Within r2SCAN meta-GGA, BaNb2O3(PO4)2 (space group R-3c) is found to have a pressure coefficient dω/dp of the highest optical phonon of 4.3 cm-1/GPa, a −∂ln ν/∂ln V for the topmost phonon mode of 0.17, a lowest mode Grüneisen constant from 50 cm-1 upwards of -0.32 and a bulk modulus B of 46 GPa.
Within r2SCAN meta-GGA, CsCu3O2 (space group P-3m1) is found to have a pressure coefficient dω/dp of the highest optical phonon of 8.3 cm-1/GPa, a −∂ln ν/∂ln V for the topmost phonon mode of 0.26, a lowest mode Grüneisen constant from 50 cm-1 upwards of -0.2 and a bulk modulus B of 20 GPa.